Ni diffusion along the Σ5(210)[001] STGB in fcc Ag by RPBE (remark: the same calculation in r2SCAN missed its lab check; may depend on the cell's width) -> energy of interstitial or interstitialcy Ni above the most favourable Ni configuration there 0.12 eV
gas-phase reaction Mg(thd)2 + NH3 → Mg(NH2)(thd) + Hthd, thd: 2,2,6,6-tetramethyl-3,5-heptanedionato by ωB97M-V//PBE0-D3(BJ) (remark: not checked against measurements) -> enthalpy of reaction at 298 K 195.0 kJ mol⁻¹, Gibbs free energy of reaction at 298 K and 1 bar 176 kJ mol⁻¹, Gibbs free energy of reaction at 500 K and 1 bar 161 kJ mol⁻¹, Gibbs free energy of reaction at 700 K and 1 bar 146 kJ mol⁻¹
the reaction SiF2I* → SiFI* + F* on Si-terminated NiSi2(111) by RPBE//rev-vdW-DF2 -> energy barrier for the surface reaction from the adsorbed initial state 1.11 eV
uncovered (0001) face of ruthenium, surface Ru atom (bonded to 9 Ru, and to O and C of the adsorbate; level with the adsorbate-free surface's top heavy atom; one of 2 alike) beside the adsorbed product of the step W(CO)5* → W(CO)4* + CO* (earlier: W(CO)6 dissociates at its bond to CO), adsorbed at a surface density of 0.99 × 10¹⁴ per cm² by PBEsol ΔSCF on r²SCAN+rVV10 geometries (remark: its lab check passed, but had no case like this; the product may have lower forms) -> Ru 3d5/2 core-electron binding energy (CEBE) from E_F on a scale anchored to one measured line 279.84 eV, ΔBE(Ru 3d5/2) vs. the substrate peak -0.16 eV
c-Ge (Fd-3m) at a substitutional Bi doping level of 3.4×10²⁰ cm⁻³ (atomic fraction 0.781%), periodic dopants in charge state q = 0, undoped lattice parameters from r2SCAN, w/o SOC, CB edge taken as E_c(L) by HSE06 on r²SCAN geometries (remark: not checked against measurements) -> relative band velocity at E_F (doped/undoped, with the dopant-array band-folding correction) 0.98, spectral weight retained by the unfolded band at E_F 81 %, Bi character of the band at the Fermi surface 4.9 %, projected weight of the undoped band on the atom to be replaced, at the Fermi surface 0.8 %
vacancy-compensated Zn-doped Pca2₁ Hf0.5Zr0.5O2, Zn on 3.12% of cation sites and vacancies on 1.56% of O sites, all stresses relaxed to zero, one SQS model Zr16Hf15ZnO63, homogeneous (not domain-wall) switching with polar and spacer layers swapped by LDA (remark: not checked against measurements) -> ΔE between final and initial polarization states, E_final − E_initial, with dopants kept on their original sites 19.7 meV per formula unit, switched charge density along c divided by two (P_s) 53.0 μC cm⁻²
wurtzite ZnO [P63mc], vanadium (V, which isn't a vacancy) on Zn's site by HSE06 (remark: a further charge may be stable; this method missed its lab check) -> most positive stable charge 3 e, lowest thermodynamically stable charge state 0.00 e
α-phase Al2O3(0001) surface after hydroxylation, with an areal density of bridging OH of 15.3 nm⁻², reaction O-H* + SiMe3Cl → O-SiMe3* + HCl (first ligand exchange), slab model with a 1.37 nm² lateral cell by r²SCAN+rVV10 -> zero-point energy correction to the activation energy from the adsorbed state -0.04 eV, difference in zero-point energy between the transition state and the separated reactants -0.05 eV, ZPE(adsorbed state before reaction) − ZPE(separated reactants) 0.00 eV, zero-point energy correction to the reaction energy from the separated reactants to the separated products -0.16 eV
InGaZnO4 (amorphous), 13 O atoms (those within 4 Å of the defect) at an O vacancy holding one H (charge -1; as H on metal; the missing O was bonded to 3 In and 1 Zn; nearest metals In at 2.1 Å, Zn at 2.3 Å, In at 2.5 Å, In at 2.8 Å and Ga at 3.0 Å) by r²SCAN (remark: not checked against measurements; a learned potential made the glass; it may ionize in a larger cell; metals trap two of the electrons, and in HSE06 such forms are almost never as stable as charge +1; includes a lasting rearrangement of the glass; without the cell's charged background, about 0.2 eV higher per unit of positive charge) -> mean O 1s ΔBE (initial state, same atoms, defective minus defect-free) 0.06 eV
AlPd [P2_13], (110) surface plane, outer planes as cut: Al/Al/AlPd/Pd at depths of 0.0/0.4/1.1/1.8 Å by RPBE//rev-vdW-DF2 (remark: not checked against measurements) -> E_vac − E_F 4.0 eV
interstitial O at the coincidence interface of Al3Sc(111) with Ta-terminated WC-type TaN(0001), one solute per 0.87 nm² of interface, lattice-matched at 1:4 surface cells with a 0° twist, mismatch strain of -1.6% and -1.6% taken up by TaN by r²SCAN (remark: this method missed its lab check; an idealized interface, with no sites tried inside the TaN; the host has moments that may be an artifact; the conductor would break within itself first) -> Rice-Wang change in cleavage work per impurity atom (negative when embrittling), impurity left on the TaN side of the cleaved interface -2.36 eV, ΔW_sep/A, solute on the TaN fracture surface -0.44 J/m^2
methylated a-SiO2 (SiOCH model) with 2.8 Si-CH3 and 1.4 OH per nm², SiCl4 adsorbed, 1.45 nm² of surface per supercell by HSE06-D3(BJ)//r²SCAN+rVV10 (remark: not checked against measurements; one patch of a glass that a learned potential made; the slab may have a lower form) -> adsorption energy for molecular (undissociated) adsorption, negative if favourable -0.61 eV